According to BEEF-vdW, Sc6CoNi [Cmmm, #65] (remark: doubtful: it includes the strain energy of another functional's geometry) has an energy relative to the I4/mmm ordering of -1.080 meV per atom.
According to vdW-DF-cx, Sr6ZnAl [Cmmm] (remark: doubtful: it includes the strain energy of another functional's geometry) has an energy relative to the I4/mmm ordering of 4.487 meV per atom.
According to rMS-RPBEl, Y4Sb3Bi [Cmmm, #65] (remark: doubtful: it includes the strain energy of another functional's geometry) has an energy relative to the I4/mmm ordering of -0.855 meV per atom.
At the MS-B86bl level, Sc4SbTe3 [P2/c] (remark: doubtful: it includes the strain energy of another functional's geometry) shows an energy relative to the I4/mmm ordering of -0.690 meV per atom.
At the HSE06 level, Mg2Sc2Pd3Pt9 [Cm, #8] (Cm chemical order, 42% hetero-pairs) (remark: doubtful: it includes the strain energy of another functional's geometry) shows an energy relative to the I4/mmm ordering of -1.754 meV per atom.
According to PBEsol+D3(BJ), Ba4SbTe2I [Cmme] (remark: doubtful: it includes the strain energy of another functional's geometry) has an energy relative to the I4/mmm ordering of 13.49 meV per atom.
At the vdW-DF-cx level, Ca4BiTe2Br [Cccm, #66] (remark: doubtful: it includes the strain energy of another functional's geometry) shows an energy relative to the I4/mmm ordering of 17.14 meV per atom.
According to WC, Ir3CuZn4 [Cmcm, #63] (remark: doubtful: it includes the strain energy of another functional's geometry) has an energy relative to the I4/mmm ordering of -10.30 meV per atom.
At the SOGGA11 level, Fe5Co2Ni [P42/mmc, #131] (remark: doubtful: it includes the strain energy of another functional's geometry) shows an energy relative to the I4/mmm ordering of -1.832 meV per atom.
According to AM05, Pb2CdSnTe4 [F222, #22] (remark: doubtful: it includes the strain energy of another functional's geometry) has an energy relative to the I4/mmm ordering of -8.566 meV per atom.
At the EAM (force field) level, Pt2Ag [Cmmm] shows an energy relative to the I4/mmm ordering of 58.88 meV per atom.
At the HSE06 level, Ba4Rh2AgAuN2 [P4/mmm, #123] (P4/mmm chemical order, 100% hetero-pairs) (remark: doubtful: it includes the strain energy of another functional's geometry) shows an energy relative to the I4/mmm ordering of -0.115 meV per atom.